Simulation summary

PBE run on LiBiTi2O6 (R3) (remark: doubtful) finished: average electron effective mass = 1.61 mₑ
PBE+D3(BJ) run on Ga2InBN4 (Cm), at 5 gigapascals finished: average electron effective mass = 0.21 mₑ
PBE+D3(BJ) run on InB7N8 (Imm2) (remark: doubtful: the gap is so narrow that the bands may be inverted) finished: average electron effective mass = 0.85 mₑ
GFN1-xTB (tight binding) run on WSSe (Cm), -1.6% biaxial strain parallel to (100) (remark: doubtful) finished: average electron effective mass = 0.55 mₑ
r2SCAN+rVV10 run on h-boron nitride, -1.5% biaxial strain parallel to (0001) finished: average electron effective mass = 0.54 mₑ
PBEsol+D3 run on BiSrO2I (Cmcm), -1.5% axial strain along [100] at fixed cross-section finished: average electron effective mass = 0.52 mₑ
PBEsol run on Zr2BiNaO6 (P4/mmm), in the NaBiTi2O6 lattice finished: average electron effective mass = 0.39 mₑ
LDA run on Al3AsSb2 (I-4m2) finished: average electron effective mass = 0.14 mₑ
PBEsol run on HfGeSi2O8 (P3m1), at 3 gigapascals finished: average electron effective mass = 0.63 mₑ
PBEsol run on zinc silicon nitride (R3m) finished: average electron effective mass = 0.22 mₑ
r2SCAN+rVV10 run on Pt2SnS2Te3Se, atomically thin sheet, uniaxial Δa/a0 = +2.4%, with a the shortest lattice vector (remark: doubtful) finished: average electron effective mass = 1.12 mₑ
PBE run on Ga2CdZn2GeO8 (Cm), uniaxial strain ε = -0.5% along [010] finished: average electron effective mass = 0.16 mₑ